Computed values

Within r2SCAN on r2SCAN+rVV10 geometries, the adsorbed product of the step WF6 → WF5* + F* on bare Ru(0001) slab (adsorption density 0.99 nm⁻²) (remark: the product may have lower forms) is found to have a work function after adsorption of 5.58 eV.